Simulation summary

formula  symmetry  system  theory  remark  result
ligand substitution [Zr(OH)2(H2O)6]²⁺ + C2H5NO2 ⇄ [Zr(C2H4NO2)(OH)(H2O)4]²⁺ + 3 H2O in aqueous medium  -  ligand, in any protonation state: acetohydroxamate  LC-ωPBE-D3(BJ)/SMD//B3LYP-D4 with no outer waters  not checked against measurements, and ωB97M-V/SMD's mean absolute error on binding constants is 9.3 log units  log K_eq at 25 °C 14.2
bare m-HfO2(001) surface  -  surface Hf atom (bonded to 6 O, and to F of the adsorbate; 1.2 Å below the adsorbate-free surface's top heavy atom) beside intact adsorbed BF3, coverage 0.95 per nm²  PBEsol ΔSCF on r2SCAN+rVV10 geometries  its lab check passed, but had no case like this; the surface is metastable, as it has a lower form; partly dissociated, with a bond stretched by over 18%; at best metastable, as a reacted form is lower; a bond of the surface opens; less sure for a transition metal in a compound  binding energy offset of the hafnium 4f7/2 photoemission peak from the substrate's own peak 0.17 eV
Al2O3 on cation-terminated In0.5Ga0.5As(001)  -  O atom (bonded to 1 Ga at 1.83 Å, 1 Al at 1.86 Å and 1 In at 2.24 Å; 1.8 Å from the defect's centre; 0.4 Å into the amorphous Al2O3 from the interface) at a Ga dangling bond (backed by two As and one O) (charge +1; 0.8 Å into the In0.5Ga0.5As from the interface) in a stack  r2SCAN ΔSCF on HSE06 geometries  atoms' shifts narrowly missed their lab check; one small model of the interface; the alloy is an ordered stand-in  O 1s XPS peak shift toward higher binding energy from the average position inside the amorphous Al2O3 before the defect is introduced -0.21 eV
cubic titanium(III) nitride  Fm-3m  vacancy-assisted Be migration, on N's site, paired with a vacancy of N  DFT-r2SCAN  this method missed its lab check  activation energy of diffusion at a fixed vacancy concentration 2.38 eV
amorphous In-Ga-O with In:Ga = 1:5  -  O atom (bonded to 1 In and 2 Ga; 2.33 Å from the defect) at an O vacancy (charge +2; the missing O was bonded to 2 In and 2 Ga; nearest metals Ga at 1.7 Å, Ga at 2.2 Å, In at 2.5 Å, In at 2.9 Å and Ga at 3.1 Å)  HSE06 on r2SCAN geometries  such values missed their lab check; a learned potential made the glass; includes a lasting rearrangement of the glass  ¹⁷O NMR quadrupolar coupling parameter C_Q 5.85 MHz
InGaZnO4 (amorphous, low density, 5.53 g/cm³)  -  O vacancy holding one H (charge 0; as H on metal; the missing O was bonded to 2 In, 1 Ga and 1 Zn; nearest metals Ga at 1.8 Å, In at 2.0 Å, In at 2.5 Å, Zn at 2.6 Å and In at 3.2 Å)  DFT-HSE06  not checked against measurements; a learned potential made the glass  energy of charge state q minus the mean energy of states q−1 and q+1 (q is never stable when positive) 1.14 eV
first intermediate in the aqueous oxidation of the Ge-Ge bond of GeH(GeH3)(OH)-GeH3 (a cluster model of germanium) by H2SO5  -  3 further explicit waters, etchant at 1 mol/L, its parts already together, multistep oxidation; at this point: adduct  ωB97M-V/SMD//B3LYP-D4  -  Wiberg bond order between the central Ge and the leaving Ge 0.97; IAO-derived charge of the germanium center 0.50 e; leaving Ge atom charge (IAO) 0.31 e
clean InSb (110) facet  -  reaction SiH4(g) → SiH3* + H* (dissociative adsorption; SiH3 goes to the Sb atom and H to the In atom) at two bonded surface atoms (bare In and bare Sb), 1.80 nm² cell  RPBE//r2SCAN+rVV10  r2SCAN+rVV10 missed its lab check on barriers  surface reaction barrier from the adsorbed reactant, E_act 1.44 eV; TS energy vs. separated reactants 1.55 eV; reverse activation energy 0.30 eV; ΔE‡_overall, largest rise from any state to a subsequent one 1.55 eV
(O2)_i in a-GaZnO (Ga:Zn = 5:1)  -  charge -2, as a peroxide ion, with O bonded to Ga at 1.96 Å, Ga at 2.00 Å, and O bonded to Ga at 1.94 Å  DFT-r2SCAN  a learned potential made the glass  O–O bond distance 1.475 Å; maximum harmonic wavenumber ν̃_max of the defect atoms, host held fixed 875 cm⁻¹; Bader charge averaged over those O atoms -0.71 e
cubic ruthenium monosilicide  Pm-3m  vacancy-assisted Pd migration, on Si's site, paired with a vacancy of Si  DFT-r2SCAN  not checked against measurements; activation energies built on it missed their lab check  barrier to long-range 3D migration 3.14 eV; peak energy of the highest impurity–vacancy exchange step, measured from the most strongly bound impurity–vacancy pair 3.14 eV
dissociation of adsorbed Ni(CO)4 into adsorbed Ni(CO)3 and CO on mixed Ni/Si-terminated NiSi(111) precovered with 7.8 nickel atoms per nm²  -  1.16 nm² cell  harmonic transition-state theory on r2SCAN+rVV10//rev-vdW-DF2  the same calculation in rev-vdW-DF2 missed its lab check on clean surfaces' barriers; an adsorbed state may be short-lived; it may split as it lands; the saddle is mainly another motion than the bond's breaking; may be too fast, as any rise to the separated fragments isn't counted  log10(k_1/s⁻¹), forward step, T = 200 °C 11.8; log10(k_1/s⁻¹), forward step, T = 300 °C 11.9; log10(k_1/s⁻¹), forward step, T = 400 °C 12.0
h-boron nitride  -  nearest-neighbor Be_B–Be_B pair, at the measured lattice, charge +1, spin 3/2, about C1 symmetry, nucleus: B with 3 N at 1.43 to 1.45 Å, 1.43 Å from the atom with the most spin  DFT-HSE06  in a test radical the isotropic part was over 25% off the all-electron value  ¹¹B isotropic HFCC -8.81 MHz; axial part b of the boron-11 hyperfine tensor (where A∥ = a + 2b) 1.38 MHz